Simulation summary

Formula	System	Theory	Remark	Intrinsic activation energy of the surface step, from the adsorbed reactant [eV]
reaction AlH3(N(CH3)3)* → AlH3* + N(CH3)3* on Al-terminated γ-TiAl(110) precovered with 8.8 Cl per nm²	1.37 nm² cell	r2SCAN+rVV10//rev-vdW-DF2	the same calculation in rev-vdW-DF2 missed its lab check on clean surfaces' barriers; the surface itself rearranges; the layer rearranges into a lower form than its reference; an adsorbed state may be short-lived; it may split as it lands; the layer has a lower arrangement that the search missed; counts from the reactant's rearranged layer; the search may have missed a lower arrangement of the layer; may include a further rebuilding of the surface; the layer is metastable; only an estimate, as no saddle converged; the slab's lower magnetic state isn't used	1.16